Compound, Space group, System, Method, Remark, Result
Y₂ScInN₄ (yttrium scandium indium nitride), #160, "v(In)⁰ center, simulation box of 32 atoms", LDA, doubtful, net spin magnetisation per cell 0.049 Bohr magnetons; maximum atom-resolved spin moment 0.008 Bohr magnetons
LiSi₂N₃, #36, "Hᵢ⁰ center, simulation box of 36 atoms", r2SCAN+D4, -, net spin magnetisation per cell 1 Bohr magnetons; maximum atom-resolved spin moment 0.058 Bohr magnetons
wurtzite GaN, P63mc, "neutral Ga vacancy, 36-atom cell", PBE, -, net spin magnetisation per cell 2.998 Bohr magnetons; maximum atom-resolved spin moment 0.238 Bohr magnetons
GaSe (gallium selenide), -, "v(Ga)⁰ center in a sheet, -0.8% in-plane biaxial strain, 36-atom supercell", PBEsol, -, net spin magnetisation per cell 0.999 Bohr magnetons; maximum atom-resolved spin moment 0.022 Bohr magnetons
cubic perovskite CsMgF₃, -, "In(Mg) center, 12.5% In doping", PBEsol, -, net spin magnetisation per cell 1 Bohr magnetons; maximum atom-resolved spin moment 0.330 Bohr magnetons
ZnCdC₂O₆, #148, "v(C)⁰ center, simulation box of 40 atoms", r2SCAN, -, net spin magnetisation per cell 4 Bohr magnetons; maximum atom-resolved spin moment 1.125 Bohr magnetons
TiSiC2, Cm, "N substituting for C (site 3 of 10), 1 in 20", PBEsol, doubtful, net spin magnetisation per cell 0.294 Bohr magnetons; maximum atom-resolved spin moment 0.041 Bohr magnetons
InGaP2, Pmn21, "neutral P vacancy (next to 1 Ga and 3 In), under -2.25% of biaxial strain in the (001) plane, 32-atom cell", r2SCAN, -, net spin magnetisation per cell 0.926 Bohr magnetons; maximum atom-resolved spin moment 0.095 Bohr magnetons
Sn₂SeO₃, #166, "As(Se) center, 1 of 4 replaced", r2SCAN, -, net spin magnetisation per cell 0.997 Bohr magnetons; maximum atom-resolved spin moment 0.325 Bohr magnetons
MoSSe, #2, "In(Mo) center (site 1 of 2), 1 of 8 replaced", PBE+D3(BJ), "doubtful: the moment doesn't fit the electron count, so bands are partly filled on this k-mesh", net spin magnetisation per cell 0.590 Bohr magnetons; maximum atom-resolved spin moment 0.167 Bohr magnetons
cubic ZnS, -, "Cu(Zn) center, 25% Cu doping", r2SCAN, doubtful, net spin magnetisation per cell 0.312 Bohr magnetons; maximum atom-resolved spin moment 0.135 Bohr magnetons
Na₃Sc₃Ag₆As₄P₂, #150, "v(As)⁰ center (next to 6 Ag and 3 Na), simulation box of 36 atoms", r2SCAN+rVV10, doubtful, net spin magnetisation per cell 1 Bohr magnetons; maximum atom-resolved spin moment 0.116 Bohr magnetons
InGa₅N₆ (indium gallium nitride), #8, "v(N)⁰ center (site 1 of 6), simulation box of 36 atoms", LDA, doubtful, net spin magnetisation per cell 0.327 Bohr magnetons; maximum atom-resolved spin moment 0.032 Bohr magnetons
InGaN2, P3m1, "neutral N vacancy (site 3 of 6), 36-atom cell", PBE, doubtful, net spin magnetisation per cell 0.003 Bohr magnetons; maximum atom-resolved spin moment 0.000 Bohr magnetons
InGa₃P₄ (indium gallium phosphide), #160, "v(Ga)⁰ center (site 3 of 3), simulation box of 32 atoms", PBE, -, net spin magnetisation per cell 0.999 Bohr magnetons; maximum atom-resolved spin moment 0.196 Bohr magnetons
Hf₂GeSiO₈, #82, "Nb(Hf) center (site 1 of 2), 1 of 4 replaced", PBEsol, doubtful, net spin magnetisation per cell 0.999 Bohr magnetons
WMoSe₄ (tungsten molybdenum selenide), #187, "Hᵢ⁰ center, simulation box of 24 atoms", LDA, doubtful, net spin magnetisation per cell 0.000 Bohr magnetons; maximum atom-resolved spin moment 0.000 Bohr magnetons
CuCrS2, R3m, "neutral Cr vacancy, under +3% of biaxial strain in the (0001) plane, 28-atom cell", LDA, "doubtful: the moment doesn't fit the electron count, so bands are partly filled on this k-mesh", net spin magnetisation per cell 15.15 Bohr magnetons; maximum atom-resolved spin moment 2.578 Bohr magnetons
Ti₂Pt₂AlP (titanium platinum aluminum phosphide), #160, "Co(Pt) center (next to 1 Al, 3 P and 4 Ti), 1 of 8 replaced", r2SCAN, "doubtful: the moment doesn't fit the electron count, so bands are partly filled on this k-mesh", net spin magnetisation per cell 0.852 Bohr magnetons; maximum atom-resolved spin moment 0.132 Bohr magnetons
InGa3Se3S, P3m1, "Ge substituting for Ga (next to 1 Ga and 3 S), 1 in 12", LDA, "doubtful: the moment doesn't fit the electron count, so bands are partly filled on this k-mesh", net spin magnetisation per cell 0.610 Bohr magnetons; maximum atom-resolved spin moment 0.108 Bohr magnetons
MgCd₂ZnS₄ (magnesium cadmium zinc sulfide), #156, "v(Mg)⁰ center, simulation box of 32 atoms", PBE, "doubtful: the moment doesn't fit the electron count, so bands are partly filled on this k-mesh", net spin magnetisation per cell 1.597 Bohr magnetons; maximum atom-resolved spin moment 0.189 Bohr magnetons
Mg2AsI, P3m1, "neutral Mg vacancy (4-fold site), under -0.75% of biaxial strain in the (0001) plane (on the ordered crystal's own axes), 36-atom cell", LDA, "doubtful: the moment doesn't fit the electron count, so bands are partly filled on this k-mesh", net spin magnetisation per cell 1.018 Bohr magnetons; maximum atom-resolved spin moment 0.297 Bohr magnetons
BaSr₂Ti₃O₉ (barium strontium titanium oxide), #123, "v(Ti)⁰ center (site 1 of 2), simulation box of 30 atoms", PBEsol, "doubtful: the moment doesn't fit the electron count, so bands are partly filled on this k-mesh", net spin magnetisation per cell 3.744 Bohr magnetons; maximum atom-resolved spin moment 0.474 Bohr magnetons
Cd₂Mn₃O₈ (cadmium manganese oxide), #186, "N(O) center (next to 3 Mn), 1 of 16 replaced", PBEsol+U, doubtful, net spin magnetisation per cell 17 Bohr magnetons; maximum atom-resolved spin moment 3.188 Bohr magnetons